Simulation summary

Task: estimate the HISS result for a near-interface N dangling bond back-bonded to two Si for Si3N4 on Si(001) (0.4 Å into the Si from interface 1, total charge 0, reaction: N• + H2 → N-H + H) (remark: one path at one site in one model; the released atom ends up bonded, not free; not checked against measurements).
Answer: relative energy of the transition state (zero: separated neutral dangling bond and H2 gas molecule) 1.10 eV and total-energy change from separated reactants to separated products 0.22 eV

Task: estimate the LC-ωPBE result for an N dangling bond (backed by three Ga) near the interface of Si3N4 on GaN(1-100) (1.0 Å into the GaN from interface 2, total charge 0, reaction: N• + H2 → N-H + H) (remark: one path at one site in one model; a doubtful saddle; no saddle lies above both ends; more than one step, with one saddle converged; not checked against measurements).
Answer: relative energy of the transition state (zero: separated neutral dangling bond and H2 gas molecule) 1.09 eV